First-principles data

With r²SCAN, we obtain for SrScPt<sub>2</sub>Ga<sub>4</sub> (Amm2) a λ<sub>ep</sub> of 0.631 and an electron MFP at room temperature of 4.030 nm. With r²SCAN, we obtain for Ru<sub>7</sub>Cu (Cmm2) a λ<sub>ep</sub> of 0.557 and an electron MFP at room temperature of 3.156 nm. Calculations on Si<sub>7</sub>C (Amm2) (under biaxial strain of -3% in the (010) plane) with r²SCAN (remark: doubtful) yield a λ<sub>ep</sub> of 0.142 and an electron MFP at room temperature of 19.36 nm. Calculations on Ca<sub>2</sub>Cu<sub>2</sub>In (Immm) with r²SCAN yield a λ<sub>ep</sub> of 0.277 and an electron MFP at room temperature of 12.08 nm. Calculations on Pt<sub>2</sub>PdGa (Fmmm) with GGA-PBEsol yield a λ<sub>ep</sub> of 0.319 and an electron MFP at room temperature of 6.318 nm. Calculations on Ca<sub>2</sub>AlSi (Amm2) (using the Ca<sub>2</sub>GaSi cell parameters) with r²SCAN yield a λ<sub>ep</sub> of 0.193 and an electron MFP at room temperature of 10.35 nm. Calculations on Ti<sub>2</sub>SiGe<sub>3</sub> (C2) with GGA-PBEsol yield a λ<sub>ep</sub> of 0.277 and an electron MFP at room temperature of 11.47 nm. Calculations on CoCuIn<sub>3</sub> (P3m1) (under biaxial strain of +1% in the (11-20) plane) with r²SCAN yield a λ<sub>ep</sub> of 0.160 and an electron MFP at room temperature of 16.52 nm. With r²SCAN, we obtain for NbV<sub>2</sub>N (C2/m) a λ<sub>ep</sub> of 0.361 and an electron MFP at room temperature of 5.861 nm. With r²SCAN, we obtain for Ta<sub>3</sub>NbC<sub>2</sub> (Pm) a λ<sub>ep</sub> of 0.199 and an electron MFP at room temperature of 15.94 nm. With r²SCAN, we obtain for Nb<sub>2</sub>TaMo<sub>3</sub> (Cmm2) a λ<sub>ep</sub> of 0.427 and an electron MFP at room temperature of 9.174 nm. With r²SCAN, we obtain for W<sub>3</sub>Ti (Ama2) (using the W<sub>3</sub>Mo cell parameters) a λ<sub>ep</sub> of 0.893 and an electron MFP at room temperature of 1.760 nm. Calculations on WVGeSi<sub>3</sub> (Cm) with r²SCAN yield a λ<sub>ep</sub> of 0.213 and an electron MFP at room temperature of 10.88 nm. With r²SCAN, we obtain for Ta<sub>2</sub>Mo<sub>2</sub>CN<sub>3</sub> (Pm) a λ<sub>ep</sub> of 0.294 and an electron MFP at room temperature of 8.815 nm. With GGA-PBEsol, we obtain for BaSrMg<sub>4</sub> (Imm2) (using the BaSrAl<sub>4</sub> cell parameters) a λ<sub>ep</sub> of 0.499 and an electron MFP at room temperature of 3.992 nm. With GGA-PBEsol, we obtain for Ba<sub>2</sub>As (Fm-3m) (remark: doubtful: two programs disagree under PBEsol) a λ<sub>ep</sub> of 0.390. Calculations on Ta<sub>2</sub>VGeSi<sub>5</sub> (C2) with r²SCAN yield a λ<sub>ep</sub> of 0.395 and an electron MFP at room temperature of 6.209 nm. With r²SCAN, we obtain for Hf<sub>2</sub>Nb<sub>2</sub>N<sub>3</sub> (Imm2) a λ<sub>ep</sub> of 0.675 and an electron MFP at room temperature of 3.364 nm. With r²SCAN, we obtain for TaGe<sub>2</sub> (Fddd) a λ<sub>ep</sub> of 0.501 and an electron MFP at room temperature of 5.715 nm. Calculations on ZrHf3C4 (Pmmm) (on the lattice of ZrNb3C4) with r²SCAN yield a λ<sub>ep</sub> of 0.158 and an electron MFP at room temperature of 31.24 nm. With GGA-PBEsol, we obtain for V<sub>2</sub>MoCu (Fm-3m) (remark: doubtful) a λ<sub>ep</sub> of 0.794 and an electron MFP at room temperature of 1.466 nm. In experiments on unstrained In (I4/mmm), the electron–phonon coupling constant is 0.8 (recommended thermodynamic lambda). Calculations on body-centered tetragonal In (under uniaxial strain of +0.8% in the [110] direction) with GGA-PBEsol yield a λ<sub>ep</sub> of 0.861 and an electron MFP at room temperature of 10.07 nm. With r²SCAN, we obtain for SrAgIn (Imm2) a λ<sub>ep</sub> of 0.343 and an electron MFP at room temperature of 7.951 nm. With r²SCAN, we obtain for GaAlNAs (R3m) (applied [0001]–[11-20] shear of +3.6%) (remark: doubtful) a λ<sub>ep</sub> of 0.242 and an electron MFP at room temperature of 12.20 nm.